Calculated properties

1. surface reaction MoBr(a) → Mo(a) + Br(a) over Si-terminated Mo3Si(110) precovered by Si at 14.8 per nm², slab cell with a surface area of 1.35 nm²: rev-vdW-DF2 (remark: the layer has a lower arrangement that the search missed; the surface itself rearranges; the layer rearranges into a higher form than its reference, and a lower one may exist) breaking Mo-Br bond distance at the TS 3.57 angstrom, magnitude of the imaginary frequency at the transition state in the rigid-slab approximation 28 cm^-1, q_ads(TS), net Bader charge -0.54 e, change in forward activation energy on including zero-point energy 0.00 eV